DFT results

Within r2SCAN, a (111) slab of Y2Ru4IrB4 in Fmmm, No. 69 (terminated by Ru over Y) is found to have a vacuum work function of 3.83 eV.

Within r2SCAN+rVV10, a neutral zinc vacancy defect (v_{Zn}) in BaZnBi2 in I4/mmm, No. 139 (Zn-rich) is found to have a formation enthalpy of 0.52 eV.